Computed values

In2AlPAs2 [Cm], (010) surface, 6.2 Å film | LDA | calculated lowest direct bandgap: 0.853 eV
FeCo2 [P-3m1] | revPBE | total magnetic moment per atom: 1.90 μB/atom
layered hexagonal AlN [P63/mmc], (10-10) surface, 8.6 Å film | PBE0@PBE | ionization energy: 5.95 eV; vs measured: AlN (P63mc): ionisation energy = 9.5 eV (air-exposed epitaxial film, unchanged after sputter and anneal, synchrotron ARUPS)
HfTi3N4 [Pm-3m] | LAK | density of states N(E) averaged over approximately EF ± 0.4 eV: 0.405 states/eV per atom
Bi3Te2Se [P3m1], Cl(Se) (site 1 of 2), 1 out of 6 | LDA (remark: doubtful: it includes the strain energy of another functional's geometry) | substitution energy: -0.32 eV
monoclinic ZrO2, (001) surface plane, 10.6 Å slab | PBE | electron affinity: 3.18 eV; vs measured: ZrO2 (phase not stated): electron affinity = 2.07 eV
InAlGa2S6 [Cm], (010) surface, 7.4 Å film | PW91 (remark: doubtful: it includes the strain energy of another functional's geometry) | surface formation energy: 0.45 J m-2
rutile GeO2 [P4_2/mnm], (100) surface plane, 4.4 Å slab | PBEsol | ionization energy: 8.60 eV
Ru3Al [Immm], (010) surface plane, 6.5 Å slab | optB88-vdW | density of states N(E) averaged over approximately EF ± 0.2 eV: 1.008 states/eV per atom
MoReS4 [Pmma], sheet, 2 layers | PBE+D3(BJ) | cleavage energy Ecl: 0.60 J m-2
wurtzite AlP [P63mc], (10-10) surface, 16.7 Å film | PET-OMAD-S (machine-learned potential) | surface formation energy: 0.90 J m-2
TiCoGe [P-62m] | r2SCAN (remark: doubtful: it includes the strain energy of another functional's geometry) | formation energy per atom: -0.57 eV per atom
Zn3HgS4 [P-43m] | PBEsol | density ρ: 5.273 g/cm³ | mean NN distance: 2.357 Å | cell length a: 5.488 Å | mean nearest-neighbour (NN) distance of mercury for a coordination number of 4: 2.512 Å | mean nearest-neighbour (NN) distance of zinc for a coordination number of 4: 2.335 Å
Li4Mg2Ag8ZnCd [P2/m] | SevenNet-0 (machine-learned potential) | formation energy per atom: -0.22 eV per atom
Nb [Im-3m] | PBEsol | density of states N(E) averaged over approximately EF ± 0.2 eV: 1.489 states/eV per atom | mean carrier speed at the Fermi energy: 5.709 10⁵ m/s
NbS2 [P6_3mc], 2D form, N = 2 layers | PBE+D3(BJ) | mean NN distance: 2.468 Å | thickness t measured between outermost atomic centres: 8.982 Å | average interlayer spacing: 5.872 Å
TiNbCN [I-4m2] | PBE | density of states N(E) averaged over approximately EF ± 0.4 eV: 0.348 states/eV per atom
Mg4GaBi [R-3m] | PBE (remark: doubtful: it includes the strain energy of another functional's geometry) | formation energy per atom: -0.13 eV per atom
D022-TiGa3, (100) surface plane, 7.5 Å slab | PBEsol | surface formation energy: 1.69 J m-2
InGaSe2 [P63mc] | PBE+D3(BJ) | calculated lowest direct bandgap: 0.428 eV
Ni3Zn2Ga [P4/mmm], (110) surface plane, 3.9 Å slab | LDA | density of states N(E) averaged over approximately EF ± 0.2 eV: 0.655 states/eV per atom
CrWMoO9 [P2/m] | PBE | average volume per atom: 14.6 Å^3/atom
Cs4AgAu3O4 [Fmm2], Pb(Au) (site 1 of 2), 1 out of 9 | HSE06@PBE | calculated max. energy gap near EF: 1.692 eV | calculated energy gap between occupied and unoccupied states: 0.981 eV | total magnetization of the cell: 1 μB | highest spin magnetic moment among all atomic sites: 0.142 μB
TiSi [Cmmm] | LDA | density of states N(E) averaged over approximately EF ± 0.4 eV: 0.626 states/eV per atom
Cd4Hg2SSe5 [P3m1], P(Se) (site 5 of 5), 1 out of 15 | PET-OMat-S (machine-learned potential) | substitution energy: 1.54 eV
MgCdSn2P4 [I-4], Ag(Cd), 1 out of 4 | PET-OMat-S (machine-learned potential) | substitution energy: 0.95 eV
Hf3Ta5C5 [Cm] | r2SCAN | density of states N(E) averaged over approximately EF ± 0.4 eV: 0.375 states/eV per atom
K2NaGaAs2 [C2/c] | HSEsol | calculated max. energy gap near EF: 1.552 eV | calculated energy gap between occupied and unoccupied states: 1.552 eV
SnBiSbTe4 [R3m], Va(Sb)^{0}, 28-atom supercell, elemental reference states | rev-vdW-DF2 | defect formation energy: 1.49 eV
PbGeCSi [P3m1] | optB88-vdW (remark: doubtful: it includes the strain energy of another functional's geometry) | formation energy per atom: 0.61 eV per atom
NiCu2Zn [P4/mmm], Zn(Ni)^{0}, 32-atom supercell, elemental reference states | PBE | defect formation energy: 0.38 eV
Pt2GeSi [Pm], Au(Pt) (site 2 of 8), 1 out of 16 | PBEsol | substitution energy: 1.53 eV